- Mg5Ag3 (I4/mcm, no. 140): r2SCAN meta-GGA E_f -0.15 eV/atom
- K2Fe4O7 (P-31m, no. 162): r²SCAN+U modulus of rigidity 59 GPa, modulus of elasticity in tension 153 GPa
- LiBa2In3 (Cm, no. 8): r²SCAN+rVV10 (remark: the magnetic order is undecided) magnetization M 0.09 μ_B/atom
- LaNi2In (Pmma, no. 51), (001) face: RPA, on RPBE's structures RPA adsorption energy of CO -0.28 eV
- MnBe2Si (R3m), (11-20) surface: GGA-PBEsol WF 4.61 eV
- Hg2CdTe2Se (Cmc21, no. 36): r²SCAN+rVV10 average volume per atom 32.6 Å3/atom
- ThHf2N3 (P-3m1, no. 164), (10-11) face: r2SCAN meta-GGA WF 3.03 eV
- Ca3AlN3 (P21/c), (100) surface: r²SCAN+rVV10 VBM depth below vacuum 2.33 eV
- Ca2Pd2Al (C2/c, no. 15), neutral vacancy on the Ca sublattice (V_Ca), Ca-rich: r2SCAN meta-GGA defect formation energy 2.53 eV
- LiPa3O8 (C2, no. 5): HSE06 hybrid DFT magnetization M 0.00 μ_B/atom
- KZrS2 (R-3m, no. 166), (10-17) face: r²SCAN+rVV10 WF 2.06 eV
- Ti3V3Ge5 (C2/m), (100) surface: RPBE (remark: on (100), with the saddle 0.45 eV below the gas) activation barrier Ea for dissociating gaseous H2O on the surface, calculated with the RPBE functional 0.00 eV